MnFe2Rh9 (P4/mmm), neutral Fe vacancy, 48-atom cell by GGA-PBEsol (remark: not the ground state) -> density of states within about 0.4 eV of the Fermi level 1.258 states/eV per atom, spin polarisation near the Fermi level 26.78 %, largest spin moment on one atom 2.881 μB
Mg-Pd-Au compound Mg8PdAu2 (Immm), (001) slab, 6.2 Å thick layer by PET-OMat-S (machine-learned potential) -> surface energy 0.8 J/m²
CsMgI3 (P63/mmc), (10-10) surface, 21.1 Å film by sX-LDA -> ionization potential 5.9 eV
CsNaPH (P3m1), calcium-for-sodium substitution (Ca_{Na}), 1-in-9 replacement by DD-r2SCANH -> calculated widest gap near the Fermi level 1.227 eV, calculated gap between filled and empty levels 1.020 eV, net spin moment of the cell 1 μB